r2SCAN+rVV10 gives the etch step (*Ge)SiCl3 + HF(g) → *GeH + SiCl3F(g) (HF breaking the last Si-Ge back bond) on slab of Ge(111) whose top-layer atoms are each capped with one H (1.25 nm² cell) (remark: not checked against measurements) an energy of adsorption before reaction (negative = favourable) of -0.22 eV, a ΔE (separated reactants → separated products) of -0.86 eV, a reaction energy before product desorption (relative to isolated reactants) of -1.10 eV and a desorption energy of the gas-phase product of 0.24 eV.
rev-vdW-DF2//r2SCAN+rVV10 gives the etch step (*O)SiF3 + FNO(g) → *ONO + SiF4(g) (FNO breaking the last Si-O back bond; once the site has reacted with 2 HF) on a-SiO2 with 4.1 F atoms/nm² (at the Si that starts bonded to F at 1.56, F at 1.57, F at 1.57 and O at 1.60 Å, whose 1.60 Å bond breaks, 1.45 nm² cell) (remark: not checked against measurements; one patch of a glass that a learned potential made; one site of one small amorphous model; the surface is metastable, as it has a lower form) an energy of adsorption before reaction (negative = favourable) of -0.39 eV, a ΔE (separated reactants → separated products) of 0.15 eV, an energy of the separated products relative to the separated reactants for the best site found of -0.06 eV and a reaction energy before product desorption (relative to isolated reactants) of 0.10 eV.
rev-vdW-DF2//r2SCAN+rVV10 predicts that the reaction Si4H10(g) → Si2H5* + Si2H5* (dissociative adsorption; the two halves go to the two atoms of one dimer) at whichever two nearby dimer atoms give the lowest path (bare Si and bare Si) on clean Si(001)-(2×1) surface (2.36 nm² cell) (remark: not checked against measurements) has a ΔE_ads before reaction (negative if bound) of -0.94 eV, a reaction energy from separated reactants to product of -2.70 eV and a reaction energy at the most stable site found, from separated reactants to product of -2.75 eV.